Calculated properties

Within r2SCAN+SOC, the (001) facet of HfTaGe [P4/nmm, tetragonal] (14.8-Å-thick slab) is found to have a γ_surf of 2.22 J/m^2. CsTlCu2Cl4 [I222] was studied in PBEsol, where its formation energy from the elements equals -0.97 eV/atom. Within r2SCAN+SOC, Cu at the Zn position (CuZn) in Nb2MoZn [P4/mmm, tetragonal] (doped with 10% copper) is found to have a DOS within ~0.4 eV of EF of 0.544 states/eV per atom. Within SOGGA, PtPd2Ag3 [P-3m1] is found to have a formation energy from the elements of -0.01 eV/atom. Cr substituting for Mo in V5MoFe2 [I4/mmm] (1 in 4) was studied in r2SCAN+rVV10, where its DOS within ~0.4 eV of EF equals 0.644 states/eV per atom. Within HSE06, Li at the Si position (LiSi) in Co3Si [P63/mmc, hexagonal] (doped with 25% lithium) is found to have a spin polarisation near the Fermi level of -13.01 % and a largest local spin magnetic moment μ_spin of 2.069 Bohr magnetons. Within vdW-DF3-opt2, the (101) surface of Sc5PtNi4 [P4/mmm] (9.3 Å film) is found to have a DOS within ~0.2 eV of EF of 0.756 states/eV per atom. PdBr2 [P42/mnm, tetragonal] was studied in rev-vdW-DF2, where its cell parameter a equals 6.191 Å and its cell length c equals 3.890 Å. Within LDA, GeBi2S2Te2 [R3m, rhombohedral] is found to have a computed largest spacing between adjacent energy levels near the Fermi level of 0.625 eV and a computed energy gap between occupied and unoccupied states of 0.625 eV. CsKS [Pnma, orthorhombic] was studied in HSE06, where its effective mass of electrons equals 0.30 m_0. F at the O position (FO) (next to 2 Ge) in Ba2CuGe2O7 [P-421m, tetragonal] (on 1 of 28 sublattice sites) was studied in PBEsol, where its total spin magnetic moment of the cell equals 3 Bohr magnetons and its largest local spin magnetic moment μ_spin equals 0.496 Bohr magnetons. Within MS0, the (100) surface of CrIr2Rh [I-4m2] (7.5 Å film) is found to have a work function φ of 5.03 eV. Within PBEsol, Y6SiTe3S2 [C2/m] is found to have a DOS within ~0.4 eV of EF of 0.370 states/eV per atom. The (11-20) surface of AlB3P2As2 [P3m1] (6.7 Å film) was studied in r2SCAN, where its EA equals 4.27 eV. Within HSE06, the (110) facet of Pd3Te2 [Cmcm, orthorhombic] (11.1-Å-thick slab) is found to have a computed energy band gap of 0.00 eV. The (100) facet of RbNbAsO5Cl [P4/nmm, tetragonal] (6.7-Å-thick slab) was studied in HSE06, where its average nearest-neighbour interatomic distance equals 1.881 Å, its height difference between the highest and lowest nuclei in the film equals 7.325 Å and its minimum distance between any two atoms equals 1.620 Å. Ca4Fe4P4CN3 [I4mm, tetragonal] was studied in r2SCAN-L, where its formation energy from the elements equals -0.85 eV/atom. Si substituting for Ga (site 1 of 2) in InGaAs2 [R3] (25% Si) was studied in r2SCAN, where its computed energy gap between occupied and unoccupied states equals 0.000 eV. Sc2MoMn [P4mm, tetragonal] was studied in PET-OMat-S (machine-learned potential) (remark: without LO-TO splitting), where its maximum zone-center phonon frequency (no LO-TO splitting) equals 263 1/cm. Within HSE06, the (010) facet of TaW3Mo4 [Immm, orthorhombic] (6.7-Å-thick slab) is found to have a work function φ of 4.83 eV. The (001) facet of Ba3Ca4 [I4/mmm, tetragonal] (15.5-Å-thick slab) was studied in r2SCAN, where its γ_surf equals 0.31 J/m^2. Within LDA, the (010) surface of KGeF3 [P21/m] (11.2 Å film) (remark: doubtful: it includes the strain energy of another functional's geometry) is found to have a γ_surf of 0.31 J/m^2. P substituting for V in tetragonal zircon BiVO4 [I41/amd] (25% P) was studied in HSE06, where its computed largest spacing between adjacent energy levels near the Fermi level equals 4.114 eV and its computed energy gap between occupied and unoccupied states equals 4.114 eV. Within r2SCAN, the (100) facet of Ga2BAs3 [I-4m2, tetragonal] (9.4-Å-thick slab) is found to have an average nearest-neighbour interatomic distance of 2.260 Å, a height difference between the highest and lowest nuclei in the film of 8.275 Å and a minimum distance between any two atoms of 2.035 Å. Cu substituting for Au in La3Au2Ag3 [P31m] (1 in 6) was studied in r2SCAN+SOC, where its DOS within ~0.4 eV of EF equals 0.722 states/eV per atom. Within PBEsol, a (10-10) surface slab of Ag5Al (~9 Å thick ({11-20} of the parent hexagonal lattice)) is found to have a cell parameter a of 4.643 Å, a cell length b of 4.936 Å, an average nearest-neighbour interatomic distance of 2.745 Å and a thickness d from the bottommost to the topmost atom of 7.025 Å. Within HSE06, Bi at the Cu position (BiCu) in delafossite CuAlO2 [R-3m, rhombohedral] (on 1 of 13 sublattice sites) (remark: doubtful: two programs disagree under PBEsol) is found to have a largest local spin magnetic moment μ_spin of 0.204 Bohr magnetons. The (110) facet of wolframite-type ScTaO4 (11.0-Å-thick slab) was studied in MS2, where its EA equals 2.99 eV. Within LDA, the neutral H interstitial (H_i) in W2TiMoS8 [Pmm2, orthorhombic] (24 atoms/cell) is found to have a DOS within ~0.4 eV of EF of 0.216 states/eV per atom. Within PBEsol, B at the N position (BN) (site 2 of 2) in Ti4AlN3 [P63/mmc, hexagonal] (doped with 4.17% boron) (remark: doubtful: the moment doesn't fit the electron count, so bands are partly filled on this k-mesh) is found to have a total spin magnetic moment of the cell of 0.929 Bohr magnetons and a largest local spin magnetic moment μ_spin of 0.047 Bohr magnetons. Within PBEsol, Cd at the In position (CdIn) (site 1 of 5) in In5AlN4As2 [P3m1, trigonal] (on 1 of 15 sublattice sites) is found to have a DOS within ~0.4 eV of EF of 0.190 states/eV per atom. Within PBEsol+SOC, Y at the Sc position (YSc) (site 1 of 4) in Sc9ZrIn2 [P4/mmm, tetragonal] (on 1 of 18 sublattice sites) is found to have a DOS within ~0.4 eV of EF of 1.366 states/eV per atom.